Calculated properties

r2SCAN gives ReCo2 in Fd-3m, no. 227 a maximum local moment m_max of 1.96 μ_B, a Js of 1.26 T, a magnitude of the spin polarisation of the Fermi-level density of states of 59 % and a magnetic energy difference ΔE = E_other − EFM (lowest-energy other order) of 127 meV per magnetic atom.